Calculated properties

Formula	Space group	Case	experimental value	Functional	Remark	Result
YCu6O8	Fm-3m	neutral O vacancy, 60-atom cell	-	DFT-LDA	-	DOS near E_F (about ±0.4 eV) 0.450 states/eV per atom
SrRuP	P4/nmm	neutral Sr vacancy, 24-atom cell	-	r²SCAN	-	DOS near E_F (about ±0.4 eV) 0.508 states/eV per atom
PtTaSi	F-43m, no. 216	-	-	HSE	-	computed E_g 0.0 eV
Nb2BAs	P63/mmc, no. 194	-	-	GGA-PBEsol	-	K_0 205 GPa
RuTi3Sc2Li2O12	P1, no. 1	-	-	GGA-PBEsol	doubtful: the cell and its end members may not have kept one structure	formation energy referenced to the Pmc21 phases of LiScTi2O6 and LiScRu2O6 21.55 meV per atom
Al3Co3WTi	P-4m2, no. 115	-	-	r²SCAN	-	DOS near E_F (about ±0.4 eV) 0.604 states/eV per atom; degree of spin polarisation around E_F -27.14 %; max. atomic spin moment m_s 1.755 Bohr magnetons
MnYb2Se4	I41/amd, no. 141	Cr on the Mn site (Cr(Mn)), substitution level 1/4	-	GGA-PBEsol	-	unit-cell parameter a 7.947 angstrom; c 11.27 angstrom; mean dopant-site bond length (CN = 4) 2.346 angstrom; ΔV_atom/V_atom -0.222 %
Ga4P3As	R3m, no. 160	Si on the Ga site (Si(Ga)) (site 6 of 8), substitution level 1/24	GaP0.75As0.25 (alloy, F-43m): band gap 2.12 eV (300 K, indirect, single-crystal epitaxial film, optical measurement)	HSE	doubtful	computed maximum bandgap in the neighbourhood of the Fermi energy 1.517 eV
SnPbSTe	P21/m, no. 11	-	-	HSE	-	average volume per atom 30 Å^3/atom
Mo8WTa2	C2/m, no. 12	(100) facet, slab thickness = 15.5 Å	-	rMS-RPBEl	-	E_vac − E_F 3.8 eV
α-Cu2BaS2	-	neutral Ba monovacancy (V(Ba)), cell size N_atoms = 40	undoped Cu2BaS2 (α, Pnma): band gap 2.3 eV	optB88-vdW	-	computed maximum bandgap in the neighbourhood of the Fermi energy 1.316 eV; computed energy gap between occupied and unoccupied states 0.000 eV
TiV4Pt5	P4/mmm	(110) surface, 7.6 Å film	-	r²SCAN	-	average distance from each atom to its closest neighbor 2.615 angstrom; height difference between the highest and lowest nuclei in the film 6.589 angstrom; separation of the closest pair of atoms 2.545 angstrom
Ta2Nb3C2N3	P3m1	neutral Nb vacancy (site 2 of 3), 40-atom cell, from the pure elements	-	HSE	doubtful: it includes the strain energy of another functional's geometry	formation enthalpy 4.4 eV
AuAsTe	P-1, no. 2	(010) facet, slab thickness = 10.7 Å	-	GGA-PBEsol	-	average distance from each atom to its closest neighbor 2.569 angstrom; height difference between the highest and lowest nuclei in the film 9.360 angstrom; separation of the closest pair of atoms 2.516 angstrom
LaTiO3	C2/m	-	-	MACE-MPA-0 (machine-learned potential)	-	ΔE_f -3.3 eV atom⁻¹
Ir2BaBP	I4mm, no. 107	Ga on the B site (Ga(B)), substitution level 1/5	-	vdW-DF-C09	-	DOS near E_F (about ±0.4 eV) 0.283 states/eV per atom
ilmenite-type sodium manganese trichloride	-	-	-	HSE12s	-	magnetization M 1.0 μ_B/atom
Sc2LuRb3Po6	C2/m, no. 12	-	-	GGA-PBEsol	doubtful: it relaxed to a cell whose proportions differ from the given one's by over 8%	ΔE_f -1.0 eV atom⁻¹
Mn3Cs2Te4	Ibam, no. 72	neutral Mn monovacancy (V(Mn)) (site 2 of 2), cell size N_atoms = 36	-	r²SCAN+rVV10	not the ground state	computed maximum bandgap in the neighbourhood of the Fermi energy 1.016 eV; computed energy gap between occupied and unoccupied states 0.000 eV
HgSn2Pb3Te6	Pm, no. 6	P on the Te site (P(Te)) (next to 5 Pb and 1 Sn), substitution level 1/12	-	r²SCAN	doubtful: the cells may differ in a second way, such as a distortion that only some of them made, so their differences needn't come from the stated change	DOS near E_F (about ±0.4 eV) 0.278 states/eV per atom
Al2Zr3HfC2	P3m1, no. 156	-	-	r²SCAN	-	DOS near E_F (about ±0.4 eV) 0.324 states/eV per atom
AlCuLu	P31m, no. 157	neutral antisite Al on the Cu sublattice (Al(Cu)) (6-fold site), 27-site supercell, all Δμ = 0 relative to the elemental phases	-	r²SCAN	doubtful	formation enthalpy 0.5 eV
IrHf2	I4/mmm, no. 139	(001) facet, slab thickness = 10.4 Å	-	r²SCAN	-	DOS near E_F (about ±0.2 eV) 0.815 states/eV per atom
Al3Ga2InP6	C2, no. 5	(100) facet, slab thickness = 5.9 Å	-	HSE	-	average distance from each atom to its closest neighbor 2.355 angstrom; height difference between the highest and lowest nuclei in the film 4.536 angstrom; separation of the closest pair of atoms 2.327 angstrom
SrSnO3	Imma	-	SrSnO3 (Pnma): band gap 4.0 eV (approximate value)	HSEsol	-	computed maximum bandgap in the neighbourhood of the Fermi energy 3.384 eV; computed energy gap between occupied and unoccupied states 3.384 eV
CsC2N5	C2/c	Ge substituting for C (3-fold site), 12.5% Ge	-	ωB97X	-	computed maximum bandgap in the neighbourhood of the Fermi energy 8.078 eV; computed energy gap between occupied and unoccupied states 8.078 eV
Ag4TeO4S	P213, no. 198	Au on the Ag site (Au(Ag)) (6-fold site), substitution level 1/16	-	HSE	-	computed maximum bandgap in the neighbourhood of the Fermi energy 1.605 eV; computed energy gap between occupied and unoccupied states 1.605 eV
MgSr2Sb2	Cmc21, no. 36	(100) facet, slab thickness = 4.7 Å	-	SCAN+rVV10	-	computed E_g 0.7 eV
neptunium triiodide	P63/m, no. 176	(0001) facet, slab thickness = 9.1 Å	-	LDA+U	not the ground state; doubtful: it includes the strain energy of another functional's geometry	γ_surf 0.4 J m⁻²
PtLi8O6	R-3, no. 148	N on the O site (N(O)), N doping level: 4.17%	-	HSE	-	computed maximum bandgap in the neighbourhood of the Fermi energy 2.299 eV; computed energy gap between occupied and unoccupied states 2.299 eV; net spin magnetization integrated over the cell 1 Bohr magnetons; max. atomic spin moment m_s 0.636 Bohr magnetons
AlBNP	P3m1, no. 156	(11-20) facet, slab thickness = 6.3 Å	-	r²SCAN	-	E_vac − E_CBM 3.2 eV
cerium disilicide	I41/amd, no. 141	Ge on the Si site (Ge(Si)), substitution level 1/20	-	HSE	-	DOS near E_F (about ±0.4 eV) 0.959 states/eV per atom